{"formula": "rhombohedral CrNa3O8Sc3", "sg": "No. 166", "xc": "HSE06", "maximum absolute local magnetic moment on Cr (atomic-sphere integration) [μ_B]": 1.73}
{"formula": "tetragonal Cu2NbNdO8Sr2", "sg": "No. 140", "xc": "HSE06", "remark": "4f moments left out", "maximum absolute local magnetic moment on Cu (atomic-sphere integration) [μ_B]": 0.68}
{"formula": "orthorhombic CoCs2I4", "sg": "No. 62", "xc": "HSE06", "maximum absolute local magnetic moment on Co (atomic-sphere integration) [μ_B]": 2.59}
{"formula": "NaMn(SO4)2", "sg": "P-1", "xc": "HSE06", "maximum absolute local magnetic moment on Mn (atomic-sphere integration) [μ_B]": 3.35}